{"compound": "Zn4SSe3", "space_group": "P3m1", "system": "(11-20) surface, 9.8 Å film", "method": "PET-OMat-S (machine-learned potential)", "specific surface energy [J/m2]": 0.27}
{"compound": "Au4CuGa", "space_group": "Cmmm", "system": "(010) surface, 5.4 Å film", "method": "r2SCAN meta-GGA", "density of states N(E) averaged over approximately EF ± 0.2 eV [states/eV per atom]": 0.328}
{"compound": "hexagonal EuAgP", "space_group": "P63/mmc", "system": "point defect V_P[0], 24-atom cell, chemical potentials of the pure elements", "method": "HSE06 hybrid DFT", "remark": "doubtful: it includes the strain energy of another functional's geometry", "E_f [eV]": 3.16}
{"compound": "TaFeGe", "space_group": "P63mc", "system": "(11-20) surface, 4.1 Å film", "method": "r2SCAN meta-GGA", "total magnetic moment per atom [μB per atom]": 0.81}
{"compound": "MgAg2TiS4", "space_group": "I-4", "system": "As substituting for S, 1 in 16", "method": "DFT (PBEsol)", "substitutional energy [eV]": 2.46}
{"compound": "tetragonal MnSe (manganese(II) selenide)", "space_group": "I-4m2", "system": "point defect Fe_Mn, on 1 of 16 sublattice sites", "method": "DFT (PBEsol)", "substitutional energy [eV]": 0.80}
{"compound": "MnGaSn", "space_group": "I4/mmm", "method": "HSE06 hybrid DFT", "calculated energy gap [eV]": 0.00}
{"compound": "Sc4CoNi3", "space_group": "P4/mmm", "method": "BEEF-vdW", "density of states N(E) averaged over approximately EF ± 0.2 eV [states/eV per atom]": 0.628, "spin polarisation in the vicinity of the Fermi level [%]": 1.93, "largest local magnetic moment (spin contribution) [Bohr magnetons]": 0.568}
{"compound": "LaY5Al4", "space_group": "P4/mmm", "system": "(101) surface, 10.5 Å film", "method": "r2SCAN meta-GGA", "average nearest-neighbour interatomic distance [Å]": 3.124, "slab thickness between the outermost nuclei [Å]": 9.368, "shortest interatomic distance [Å]": 3.006}
{"compound": "Ca2CdAs2", "space_group": "Cmc21", "system": "neutral Ca vacancy (5-fold site), 30-atom cell, from the pure elements", "method": "r²SCAN+D3(BJ)", "remark": "doubtful: it includes the strain energy of another functional's geometry", "E_f [eV]": 4.77}
{"compound": "Zr2Ti2GeSi", "space_group": "P4mm", "method": "LAK", "density of states N(E) averaged over approximately EF ± 0.4 eV [states/eV per atom]": 0.751}
{"compound": "PtAg3", "system": "(010) film, about 8 Å thick ({110} on the underlying cubic axes), with Cu for the outermost Ag", "method": "DFT-LDA", "density of states N(E) averaged over approximately EF ± 0.2 eV [states/eV per atom]": 0.427}